Calculated properties

| crystal | space group | system | functional | result | observed |
|---|---|---|---|---|---|
| PdCaBN | P4/nmm, no. 129 | (110)-plane biaxial strain: +1% | PBEsol | average in-plane stress (tensile positive) 3.008 GPa | - |
| PdTe | Fm-3m, no. 225 | - | PBEsol | ΔEf -0.3 eV per atom | PdTe (P63/mmc): formation enthalpy -39 kJ/mol (298 K) |
| ordered In0.5Al0.5P0.5As0.5 | Pmm2, no. 25 | - | PBEsol | atomic volume 24 A^3/atom | - |
| NbSTe | Imma, no. 74 | - | MACE-MPA-0 (machine-learned potential) | atomic volume 23 A^3/atom | - |